Simulation summary

thermally driven Mo ALD on the Mo(110) substrate with allyldicarbonyl(cyclopentadienyl)molybdenum dosed first, O$_{3}$ second and H$_{2}$ third, doses: 10 Pa for 2 s then 100 Pa for 10 s then 100 Pa for 10 s, with 5 s purges
functional: a mean-field microkinetic model on rev-vdW-DF2 (worse than guessing on published processes)
remark: this model missed its lab check; the precursor already loosens a ligand as it lands; the model has no sink for the precursor's carbon, so any that stays limits growth; saturation is unsure, as dense layers rebuild the surface; self-limited growth
net Mo growth per cycle (400 °C): 1.2 atoms/nm²

SiO$_{2}$ film on Si$_{3}$N$_{4}$, Si atom (bonded to 4 N at 1.68 to 1.82 Å; 0.0 Å from the defect's centre; 6.4 Å into the amorphous Si3N4 from the interface) at a Si dangling bond (backed by three N) (charge +1; 6.4 Å into the amorphous Si3N4 from the interface) in a stack
functional: HSE06 ΔSCF
remark: atoms' shifts narrowly missed their lab check; one small model of the interface; the frozen core made Si's shifts 12% too large in test molecules
core-level Si 2p binding-energy shift (relative to the mean line inside the amorphous Si3N4 without the defect): 0.87 eV

Hf(N(CH$_{3}$)$_{2}$) adsorbed on Hf/N-terminated HfN(100)
functional: RPBE//rev-vdW-DF2
remark: the same calculation in rev-vdW-DF2 missed its lab check; the program warned about an electronic state
formation energy (against Hf(s), CH4(g), NH3(g) and H2(g)): 3.30 eV

D019 Ir$_{3}$W, cell and coordinates from the r²SCAN meta-GGA
functional: PBEsol + Boltzmann transport with a constant mean free path
remark: the same calculation in r2SCAN missed its lab check; a component's sign depends on the scattering that is assumed
ordinary weak-field Hall coefficient at 295 K (negative if electron-like) (field along a): -0.632 ×10⁻¹⁰ m³/C
ordinary weak-field Hall coefficient at 295 K (negative if electron-like) (field along c): 2.97 ×10⁻¹⁰ m³/C
ordinary weak-field Hall coefficient at 295 K (negative if electron-like) (averaged over directions): 0.569 ×10⁻¹⁰ m³/C

bare Mo(110) versus amorphous Al2O3 with 7.2 OH per nm², initial uptake of trimethylgallium after the inhibitor aniline (100 Pa; a layer with a one-molecule gap in each cell wherever it stays), precursor at 10 Pa
functional: transition-state theory on rev-vdW-DF2//r²SCAN+rVV10 (no better than guessing on published processes)
remark: this method missed its lab check on sticking probabilities; first steps on ideal surfaces, not a film's selectivity; one patch of a glass that a learned potential made; the limits are for a further step that takes 1 s or no time; the slab has a lower form; this approach missed its lab check on selectivity; uptake on Mo(110) may be too high
lower limit of log10 of the uptake rate on Mo(110) over that on Al2O3 (350 °C): -1.0
upper limit of log10 of the uptake rate on Mo(110) over that on Al2O3 (350 °C): 0.3

β-Si$_{3}$N$_{4}$ (P6$_{3}$/m), C atom occupying a Si lattice site ($\mathrm{C_{Si}}$), charge -2, C1 symmetry, local vibrational mode: the highest of 2 found about its light atoms, mainly a stretch of N-C, in a phonon gap
functional: r2SCAN meta-GGA
remark: its lab check passed, but had no case like this; the defect has a further local mode, which wasn't calculated
harmonic wavenumber: 821 cm-1
harmonic wavenumber (¹³C in place of ¹²C at the defect's C): 817 cm-1
harmonic wavenumber (¹⁵N in place of ¹⁴N at an N 1.53 Å from the defect's C): 813 cm-1

isolated neutral Zr–Ru atom pair, lowest electronic state identified
functional: scalar-relativistic r²SCAN
energy of the next electron configuration found above the lowest (0.7 Å apart): 0.11 eV
energy of the next electron configuration found above the lowest (0.8 Å apart): 0.49 eV
energy of the next electron configuration found above the lowest (0.9 Å apart): 0.96 eV
energy of the next electron configuration found above the lowest (1 Å apart): 0.97 eV
energy of the next electron configuration found above the lowest (1.1 Å apart): 0.84 eV
energy of the next electron configuration found above the lowest (1.2 Å apart): 0.70 eV

amorphous In-Zn oxide (In:Zn = 1:2), Zn atom (neighbours O at 1.90, 1.92 and 1.96 Å; nearest metal In at 2.86 Å; 3.41 Å from the defect) at an O vacancy holding one H (charge 0; as H on metal; the missing O was bonded to 4 Zn; nearest metals Zn at 1.7 Å, Zn at 1.8 Å, Zn at 2.3 Å, Zn at 3.2 Å and Zn at 3.4 Å)
functional: LAK on r²SCAN geometries
remark: a learned potential made the glass; this form is never the stable one in HSE06
net s spin on the atom (in its PAW sphere): -0.006 electrons
net p spin on the atom (in its PAW sphere): -0.002 electrons
net d spin on the atom (in its PAW sphere): 0.018 electrons

surface reaction Si$_{2}$H$_{6}$_ads + Br_ads → SiH$_{3}$SiH$_{2}$_ads + HBr_ads on Si-terminated tetragonal MoSi$_{2}$(112)
functional: rev-vdW-DF2
remark: this method missed its lab check; a lower path, on which other bonds change too, may exist
activation barrier from the separately adsorbed reactants: 1.24 eV

adsorbed nickel cluster of 2 atoms on graphene, not reacted with the substrate
functional: DFT (PBEsol)
remark: the same calculation in r2SCAN+rVV10 missed its lab check
energy of the heaped or upright form less the flat-lying form: -0.02 eV

GaAs, Cd atom occupying a Ga lattice site ($\mathrm{Cd_{Ga}}$), using elemental reference phases for the atomic chemical potentials
functional: r²SCAN with HSE06 band edges
remark: not checked against measurements
formation energy with Fermi level in mid gap: 0.90 eV
most stable charge with Fermi level in mid gap: -1 e

polar orthorhombic (Pca21) HfO$_{2}$, (011)-oriented film, 0% biaxial strain
functional: DFT (PBEsol)
remark: not checked against measurements
calculated band gap: 4.38 eV

p(2×2) asymmetric-dimer reconstruction of clean Si(100), Cl atom (bonded to P; one of 3 alike) of intact adsorbed PCl3, coverage = 0.85/nm2
functional: r²SCAN on r²SCAN+rVV10 geometries
remark: at best metastable, as a reacted form is lower
Bader charge of Cl (ground state): -0.54 e

α-cristobalite SiO2(101) with 4.9 single silanols per nm², reaction O-HfI3* + H2S → O-HfI2(SH)* + HI (co-reactant's ligand exchange; following O-H* + HfI4 → O-HfI3* + HI; the grafted Hf is bonded to one O and one OH of the surface), 1.63 nm² cell
functional: transition-state theory on r²SCAN+rVV10
remark: this method missed its lab check on barriers; the products lie above the transition state
log10 of the rate of crossing the barrier in s⁻¹ (from the gas at 1 Torr, per free site, 100 °C): -3.7
log10 of the rate of crossing the barrier in s⁻¹ (from the gas at 1 Torr, per free site, 200 °C): -2.6
log10 of the rate of crossing the barrier in s⁻¹ (from the gas at 1 Torr, per free site, 300 °C): -2.0
log10 of the rate of crossing the barrier in s⁻¹ (from the gas at 1 Torr, per free site, 400 °C): -1.5
log10 of the rate constant of crossing the barrier in s⁻¹ (from the adsorbed state, 100 °C): 0.0
log10 of the rate constant of crossing the barrier in s⁻¹ (from the adsorbed state, 200 °C): 2.4

the second transition state in the aqueous cleavage of the Si-O bond of Si(OH)2-O in the ring Si(OH)2O(SiH2O) (a cluster model of strained SiO2) by water (helped by H3PO4), 3 further explicit waters, etchant at 1 mol/L, associative path; at this point: Si-O breaks and 3 H transfers
functional: B3LYP-D4/C-PCM
Si-O distance (bond to the leaving group): 2.013 Å
magnitude of the imaginary frequency: 242 cm-1

monoclinic (P21/c) Hf0.5Zr0.5O2 with Mg on 3.12% of the cation sites and compensating vacancies on 1.56% of the O sites, clamped to the polar phase's (001) plane at +2% biaxial strain, in its own lowest orientation, one quasi-random Zr16Hf15MgO63 cell
functional: DFT-LDA
remark: not checked against measurements
shortest edge of the pseudocubic cell: 5.092 Å
middle edge of the pseudocubic cell: 5.096 Å
longest edge of the pseudocubic cell: 5.292 Å

AlN(0001), with three F for every four top Al atoms, surface Al atom (bonded to F and 3 N; 1.7 Å below the adsorbate-free surface's top heavy atom) beside reacted AlMe2Cl (split into C2H6Al (on Al and F) and Cl (on Al)), coverage 1.00 per nm²
functional: PBEsol ΔSCF on r²SCAN+rVV10 geometries
remark: its lab check passed, but had no case like this; the slab has an unscreened polarization field; the slab's own field lowers the top's lines by roughly 0.55 eV against the substrate's; its calibration, in a metal, may not carry over; other products may be lower
core-level Al 2p3/2 binding energy (from the vacuum level of the adsorbate-free surface, calibrated to one measured line): 79.55 eV

(2×1) phase of Cl-covered Ge(001), reaction P(SiH3)3(g) + Cl* → P(SiH3)2* + SiH3Cl(g) (exchange with a surface group; the two bonds swap partners) at a surface Ge atom, 2.56 nm² surface cell
functional: r²SCAN+rVV10
remark: not checked against measurements
adsorption energy before reaction (negative if bound): -0.36 eV
reaction energy (from the separated reactants to the separated products): -0.38 eV
reaction energy (from the separated reactants to the adsorbed products, before desorption): -0.46 eV
desorption energy of the gaseous product: 0.09 eV

amorphous InGaZnO4 (cooled at 3 K/ps), Ga atom (bonded to 4 O; 3.50 Å from the defect) at an O vacancy (charge +2; the missing O was bonded to 2 In, 1 Ga and 1 Zn; nearest metals In at 2.4 Å, In at 2.5 Å, Zn at 2.5 Å, Ga at 2.9 Å and Ga at 3.4 Å)
functional: r2SCAN meta-GGA
remark: such values missed their lab check; a learned potential made the glass
quadrupole coupling C_Q of ⁷¹Ga: 16.9 MHz
field-gradient asymmetry η: 0.26

surface reaction RuHF₄* + H* → RuF₄* + H₂* on the Al-terminated RuAl(100) surface
functional: harmonic transition-state theory on RPBE//rev-vdW-DF2
log10 of the forward rate constant in s⁻¹ (200 °C, per site at unit coverages): -8.3
log10 of the forward rate constant in s⁻¹ (300 °C, per site at unit coverages): -4.6
log10 of the forward rate constant in s⁻¹ (400 °C, per site at unit coverages): -2.0
log10 of the backward rate constant in s⁻¹ (300 °C, per site at unit coverages): -7.2

a Ga vacancy near the interface of Al2O3 on GaN(0001), 3.4 Å into the GaN from interface 1, the Ga face, (0001), of GaN against Al2O3, at a site bonded to 4 N
functional: HSE06 hybrid DFT
remark: one site in one model; a metastable level; this method missed its lab check
vertical level above valence band of GaN (charge 0 to -1): 2.00 eV
relaxation energy after the vertical transition (charge 0 to -1): 0.44 eV
vertical level above valence band of GaN (charge -1 to 0): 0.83 eV
relaxation energy after the vertical transition (charge -1 to 0): 0.73 eV
mass-weighted displacement ΔQ between the charge states (0/-1): 3.2 amu^½ Å

H2 adsorbed on hydroxylated hexagonal La2O3(0001), with 10.0 OH per nm², coverage 0.83 per nm², intact
functional: r²SCAN+rVV10
remark: one of several forms of this termination; the surface is metastable, as it has a lower form
shortest nonbonded distance from adsorbate H to surface La: 3.15 Å
largest change in H-H bond length on adsorption: 0.009 Å

F⁻ + GeF$_{2}$(OH)⁺ ion-pair channel of gas-phase GeF$_{3}$(OH) under electron impact
functional: ωB97M-V//ωB97X-D3(BJ)
remark: not checked against measurements
thermochemical threshold energy at 0 K: 11.17 eV

inward diffusion of N at the ferromagnetic Co(0001) surface, 2.1 N atoms per nm², from the lowest-energy adsorption site to the lowest-energy subsurface site at depth ≤ 2.15 Å
functional: r²SCAN+rVV10 + harmonic transition-state theory on rescaled rev-vdW-DF2 geometries and vibrations
log10 of the rate constant in s⁻¹ (200 °C): -4.7
log10 of the rate constant in s⁻¹ (300 °C): -1.6
log10 of the rate constant in s⁻¹ (400 °C): 0.5

RhSi (P2$_{1}$3), missing Rh atom ($\mathrm{v_{Rh}}$)
functional: r²SCAN + defect scattering theory
remark: not checked against measurements; only the initial slope, as a whole at.% may add far less
residual resistivity in the dilute limit: 100 μΩ cm per at.%

one lithium atom on an unsupported, defect-free monolayer of 1H-WS$_{2}$
functional: RPBE on r²SCAN+rVV10 geometries
remark: the same calculation in r2SCAN+rVV10 missed its lab check
binding energy (at its deepest site, against the free atom, positive if bound): 0.95 eV
energy relative to the free atom (at the transition state for passing through): 3.74 eV

Rh growth on Rh(111) by thermal ALD, half-cycle A: RhF$_{6}$, half-cycle B: CH$_{3}$OH, doses: 10 Pa for 2 s then 100 Pa for 10 s, with 5 s purges
functional: a mean-field microkinetic model on rev-vdW-DF2 (worse than guessing on published processes)
remark: this model missed its lab check; saturation is unsure, as dense layers rebuild the surface; the precursor may go on decomposing, so the real window may end far lower; the film may be impure; by-products leave only because the model's crowding weakens their binding; the window has gaps; near this end, may be a numerical spike; near this end, the outcome rests on a by-product's vapour pressure, which is very unsure
lowest temperature of the ALD window (scanned from 50 to 400 °C): 125 °C

bare TiN(100), reaction [C6H5S]* + Ru(tmm)(CO)3 → [C6H5S]Ru(tmm)(CO)2* + CO (Ru(tmm)(CO)3 = tricarbonyl(trimethylenemethane)ruthenium) at a full inhibitor layer of benzenethiol (bound by PhSH → C6H5S* + ½ H2; 2.8 per nm²), 1.78 nm² cell
functional: rev-vdW-DF2//r²SCAN+rVV10
remark: not checked against measurements; a higher saddle may lie on the way; a spectator ligand has slipped on or left its metal; an unconfirmed saddle
transition-state energy (relative to the separated reactants): 1.10 eV

Ag (Fm-3m), O migration by the interstitial mechanism, path: the lowest for long-range travel
functional: RPBE
remark: a doubtful electronic state; the same calculation in PBEsol missed its lab check
lowest principal value of the saddle's elastic dipole less the ground state's orientation average (positive if it expands the crystal): -2.9 eV
middle principal value of the saddle's elastic dipole less the ground state's orientation average (positive if it expands the crystal): 3.7 eV
highest principal value of the saddle's elastic dipole less the ground state's orientation average (positive if it expands the crystal): 3.7 eV

wurtzite CdS (P63mc), interstitial Si
functional: HSE06 hybrid DFT
distance from the Si atom to its nearest neighbour, S (charge +2): 2.36 Å
distance from the Si atom to its nearest neighbour, S (charge 0): 2.23 Å

amorphous InGaZnO_x (In/Ga/Zn molar ratio 1/1/2), O atom (neighbours Ga at 1.78 Å (which has 3 O), Zn at 1.90 Å (4 O), In at 2.10 Å (5 O); 2.86 Å from the defect) at an O vacancy (charge +1; the missing O was bonded to 1 In and 2 Ga; nearest metals Ga at 1.8 Å, Ga at 1.8 Å, In at 2.3 Å, Zn at 3.1 Å and Ga at 3.4 Å)
functional: LAK on r²SCAN geometries
remark: not checked against measurements; a learned potential made the glass; this form is never the stable one in HSE06
isotropic ¹⁷O hyperfine coupling: -26.7 MHz
principal ¹⁷O hyperfine value (smallest in size): -17.1 MHz
principal ¹⁷O hyperfine value (middle in size): -17.7 MHz
principal ¹⁷O hyperfine value (largest in size): -45.4 MHz

the reaction TiCl4* + AlI2* → AlClI2* + TiCl3* on Al-terminated Al3Ti(110)
functional: RPBE//rev-vdW-DF2
remark: this method puts whole depositions too far uphill
reaction energy (each species adsorbed separately): 0.22 eV